Simulation summary

Q: What does r2SCAN+rVV10 give for a slab model of the tetragonal Hf0.5Zr0.5O2 (110) surface (P42/nmc, free-standing, 4 cation layers) (indices in the a, b, c = 3.6, 3.6, 5.2 Å setting, Hf/Zr alternating plane by plane, after adsorption of 2 H2O per side per 26 Å² cell) (remark: not checked against measurements; the bare film was held to its symmetry; sensitive to the arrangement of H)?
A: The change in ionisation energy from the bare film (from the bulk band edge, mean of both faces) is -2.41 eV.

Q: What does one-shot HSE06 on r2SCAN+rVV10 orbitals and geometries give for a substrate-free ZrO2 film with a thickness of 8 cation layers, cut parallel to the (101) plane of the polar Pca21 crystal (1 by 2 cell, polar axis c, positive face takes up 1 OH⁻ and negative face an equal number of H⁺ per 74 Å² cell) (remark: not checked against measurements; sensitive to the arrangement of H)?
A: The change in ionisation energy from the bare film (from the bulk band edge, mean of both faces) is -0.28 eV.

Q: What does one-shot HSE06 on r2SCAN+rVV10 orbitals and geometries give for a β-Ga2O3(100) slab in vacuum (6 cation layers, bulk space group C2/m) (Miller indices referred to a 12.2 × 3.0 × 5.8 Å cell, 2×1 surface cell, 2 HCl adsorbed per 35 Å² cell on each surface) (remark: not checked against measurements; sensitive to the arrangement of H)?
A: The change in ionisation energy from the bare film (from the bulk band edge, mean of both faces) is 0.57 eV.

Q: What does one-shot HSE06 on r2SCAN+rVV10 orbitals and geometries give for a free-standing (100) film of 8 cation layers cut from anatase (I41/amd) TiO2 (2×1 cell, with 2 NH3 taken up on each face per 72 Å² cell) (remark: not checked against measurements; sensitive to the arrangement of H)?
A: The change in ionisation energy from the bare film (from the bulk band edge, mean of both faces) is -1.25 eV.

Q: What does r2SCAN+rVV10 give for a slab model of the tetragonal HfO2 (110) surface (P42/nmc, free-standing, 6 cation layers) (indexed in a 3.6 × 3.6 × 5.2 Å basis, double-sided HF adsorption, 2 per side per 26 Å² cell) (remark: not checked against measurements; it may have no barrier to the lower form; the bare film was held to its symmetry; sensitive to the arrangement of H; only metastable)?
A: The change in ionisation energy from the bare film (from the bulk band edge, mean of both faces) is -0.83 eV.

Q: What does one-shot HSE06 on r2SCAN+rVV10 orbitals and geometries give for a free-standing (110) film of 10 cation layers cut from rock salt (Fm-3m) MgO (2×2 cell, with 2 NH3 taken up on each face per 50 Å² cell) (remark: not checked against measurements; sensitive to the arrangement of H)?
A: The change in ionisation energy from the bare film (from the bulk band edge, mean of both faces) is -0.04 eV.